compound, symmetry, theory, result, experimental value
monoclinic Cr2PdAg2S6, C2/m, HSE06, optical dielectric constant 8.20; index of refraction (n) 2.86; optical birefringence 0.511; optical reflectivity at photon energies below Eg 0.233; electronic dipole polarizability 37.9 Å³ per formula unit, -
Y3CuSiSe7, P63, HSE06, optical dielectric constant 7.56; index of refraction (n) 2.75; optical birefringence 0.047; optical reflectivity at photon energies below Eg 0.218; electronic dipole polarizability 45.5 Å³ per formula unit, -
LaSe2, P21/c, r2SCAN and r2SCAN+rVV10, optical dielectric constant 11.2; phonon contribution to the static permittivity 16.3; index of refraction (n) 3.34; optical birefringence 0.934; optical reflectivity at photon energies below Eg 0.291; electronic dipole polarizability 14.4 Å³ per formula unit, -
Sn2GeF6, P-1, r2SCAN, optical dielectric constant 3.13; phonon contribution to the static permittivity 12.2; index of refraction (n) 1.77; optical birefringence 0.027; optical reflectivity at photon energies below Eg 0.077; electronic dipole polarizability 15.8 Å³ per formula unit, -
Sr6MnN5, P63/mcm, r2SCAN and HSE06, optical dielectric constant 5.71; phonon contribution to the static permittivity 9.11; index of refraction (n) 2.39; optical birefringence 0.258; optical reflectivity at photon energies below Eg 0.168; electronic dipole polarizability 36.1 Å³ per formula unit, -
orthorhombic LaNaP2O7, Pnma, HSE06, optical dielectric constant 2.68; index of refraction (n) 1.64; optical birefringence 0.034; optical reflectivity at photon energies below Eg 0.058; electronic dipole polarizability 12.6 Å³ per formula unit, -
parafransoletite (Ca3Be2(HPO4)2(PO4)2·4H2O), -, r2SCAN, optical dielectric constant 2.52; phonon contribution to the static permittivity 4.73; index of refraction (n) 1.59; optical birefringence 0.030; optical reflectivity at photon energies below Eg 0.052; electronic dipole polarizability 30.7 Å³ per formula unit, "refractive index = 1.564 (parafransoletite, at 589 nm, middle principal value)"
rhombohedral Nb3ZrO6, R-3, HSE06, optical dielectric constant 5.82; index of refraction (n) 2.41; optical birefringence 0.030; optical reflectivity at photon energies below Eg 0.171; electronic dipole polarizability 20.7 Å³ per formula unit, -